## zincite (ZnO), C_i defect
r²SCAN results
nearest-neighbour C–O distance, charge state +4: 1.28 Å
nearest-neighbour C–O distance, charge state +2: 1.28 Å
nearest-neighbour C–O distance, charge state +1: 1.22 Å

## aqueous cleavage of the Ga-O bond of Ga(OH)2(H2O)-OIn(OH)2(H2O) (a cluster model of an oxide of In, Ga, Zn or Sn, such as IGZO or ITO) by oxalic acid, 3 further explicit waters, etchant at 1 mol/L, a path on which the metal first binds the new group
PBE0-D3(BJ)/SMD//B3LYP-D4 results
remark: this method missed its lab check; includes the metal's uptake of water; the metal may hold too few waters; forms with a further bridge, which can be much lower, were left out
G_rel of the product complex (25 °C, reference: infinitely separated reactants): -31.8 kJ/mol

## 4H-SiC, Cr_C defect, on the 2a site with 4 Si neighbours at a mean 1.89 Å
HSE06 results
remark: this method missed its lab check on levels
PL band width W(300 K) for hole capture by the 0 state: 0.45 eV

## WF6 adsorbed on bare InP(110), coverage 0.68 per nm², intact
r2SCAN+rVV10 results
remark: this method missed its lab check
E_ads (negative for stable adsorption): -0.86 eV

## bare Mo(110) slab, reaction MoO2(acac)2 → C10H13MoO6* + H* (by C-H scission; MoO2(acac)2 = bis(acetylacetonato)dioxomolybdenum) at a full inhibitor layer of acetic acid (bound by AcOH → C2H3O* + O* + ½ H2; 3.9 per nm²), less one molecule per cell,, 1.54 nm² cell, gas at 10 Pa
transition-state theory on rev-vdW-DF2//r2SCAN+rVV10 results
remark: not checked against measurements; with estimated vibrations
Arrhenius parameter Ea for the rate constant from the adsorbed state at 250 °C: 1.08 eV
log10 of the first-order rate constant for reaction of the adsorbed species, in s⁻¹, at 250 °C: 2.7
log10 of the reactive sticking probability at 250 °C: 0.0

## In-Ga-Zn oxide (amorphous, 5:1:3 metal atomic ratio), In atom (bonded to 5 O; 3.14 Å from the defect) at an O vacancy holding two H (charge +2; as one H on metal and a hydroxyl; the missing O was bonded to 3 In and 1 Zn; nearest metals In at 2.1 Å, In at 2.1 Å, In at 2.6 Å, Zn at 2.7 Å and In at 3.6 Å)
r²SCAN results
remark: such values missed their lab check, which had only other elements; a learned potential made the glass; includes a lasting rearrangement of the glass
¹¹⁵In C_Q: -205 MHz
asymmetry parameter η of the electric field gradient tensor: 0.65

## W (space group Im-3m), free-standing 0.67 nm thick (110) film, 3 atomic layers, with 7 H atoms/nm² adsorbed in an ordered layer on the top face
RPBE on rescaled r2SCAN geometries results
remark: this method missed its lab check on elements' work functions
average work function of the top and bottom surfaces: 4.61 eV

## amorphous InGaZnO4, O atom (bonded to 1 In, 1 Ga and 1 Zn; to 1 In, 2 Ga and 1 Zn without the defect; 2.63 Å from the defect) at an O vacancy holding one H (charge +1; as H on metal; the missing O was bonded to 1 In, 1 Ga and 1 Zn; nearest metals Zn at 2.0 Å, Ga at 2.0 Å, In at 2.5 Å, Ga at 2.7 Å and Ga at 3.1 Å)
LAK on r2SCAN geometries results
remark: such values missed their lab check; a learned potential made the glass; the sign means little, as η is near 1
¹⁷O NMR quadrupolar coupling parameter C_Q: -3.39 MHz

## the aqueous equilibrium C2H4N4 ⇌ C2H3N4⁻ + H⁺, ligand, in any protonation state: 3-amino-1,2,4-triazole
ωB97M-V/SMD//B3LYP-D4 with 12 explicit outer waters results
remark: the method's mean absolute error on like measurements is 1.1 log units
acid dissociation exponent at 25 °C: 11.1
standard reaction Gibbs energy at 25 °C: 63.6 kJ/mol

## gas-phase dissociative ionization e⁻ + GaH3(OMe2) → GaH2(OMe2) + H⁺ + 2 e⁻
CCSD(T)//ωB97X-D3(BJ) results
remark: not checked against measurements
thermochemical threshold at 0 K: 17.16 eV

## bare TiN(100) surface, F atom (bonded to C; one of 6 alike) of intact adsorbed hexafluoroacetylacetone (enol), coverage 0.86 per nm²
r2SCAN ΔSCF on r2SCAN+rVV10 geometries results
remark: its lab check passed, but had no case like this; at best metastable, as a reacted form is lower
Fermi-referenced F 1s XPS binding energy calibrated to a single measured peak: 688.14 eV

## polar o-phase (Pca21) Hf0.5Zr0.5O2 (111) film with 5 layers of metal ions and vacuum on both sides, polar axis c, Hf and Zr in alternate planes, with 2 × (O replaced by 2 F) on each face per 45 Å² cell
r2SCAN+rVV10 results
remark: not checked against measurements
interlayer spacing between cation layers 1 and 2 (numbered from the positively polarized surface): 2.971 Å
interlayer spacing between cation layers 2 and 3 (numbered from the positively polarized surface): 2.968 Å
interlayer spacing between cation layers 3 and 4 (numbered from the positively polarized surface): 2.970 Å
interlayer spacing between cation layers 4 and 5 (numbered from the positively polarized surface): 2.981 Å